Simulation summary

We ran HSE06+D3 on HfS3 [Cmcm] (-1% biaxial strain in the (010) plane) and found that its a-axis length is 5.024 Å, its b-axis length is 18.54 Å, its lattice constant c is 3.542 Å, its D_calc is 5.530 g/cm^3, its avg. NN distance r_NN is 2.312 Å and its minimum first-shell distance around S is 2.058 Å. Measurements on unstrained HfS3 (P21/m) find a density of 5.7 g/cm³.

We ran rVV10 on Ge8H24N6NiO4 [P-1, triclinic] (remark: doubtful) and found that its directional harmonic mean hole mass ⟨1/m_h*⟩⁻¹ is 3.480 m0.

We ran HSE06 hybrid DFT on Hf4MnRh3 [P4/mmm, tetragonal] (+0.8% strain applied along the [110] axis) and found that its calculated E_g is 0.00 eV.

When NaSn2Te3 [Immm, orthorhombic] is calculated with r2SCAN meta-GGA, the DOS within ~0.2 eV of E_F is 0.434 states/eV per atom.

When VMo2TaSe8 [P3m1, trigonal] (+0.75% strain applied along the [11-20] axis) is calculated with HSE06 hybrid DFT, the net magnetic moment μ is 0.13 μB per atom.

We ran HSE12 on Y2AuZn3 [P4mm, tetragonal] and found that its cell volume per atom is 20.5 Å3/atom.

We ran rev-vdW-DF2 on SnHfReS6 [P3m1, trigonal] and found that its DOS within ~0.2 eV of E_F is 0.294 states/eV per atom, its spin polarization near the Fermi level is 59.79 % and its maximum local spin moment is 0.782 μB.

We ran PET-OMat-S (machine-learned potential) on U2NiAgSn2 [P-6m2, hexagonal] (remark: without LO-TO splitting) and found that its highest-frequency Γ mode without LO–TO splitting is 160 1/cm.

When Be2SnPbP4 [I-4] is calculated with r2SCAN meta-GGA, the cell volume per atom is 20.4 Å3/atom.

We ran GGA-PBEsol on MnFe3Co3Ni [Pmm2] (on the lattice of MnFe3Pt3Ni) and found that its avg. NN distance r_NN is 2.584 Å and its average distance from the Co site to its 12 nearest neighbors is 2.631 Å.

We ran r2SCAN meta-GGA on Ca2ScBiO6 [Fm-3m] and found that its cell volume per atom is 13.7 Å3/atom.

We ran r2SCAN-L on CoNi2Pd2Cu3 [P4mm, tetragonal] and found that its DOS within ~0.2 eV of E_F is 0.693 states/eV per atom, its spin polarization near the Fermi level is -49.42 % and its maximum local spin moment is 1.981 μB.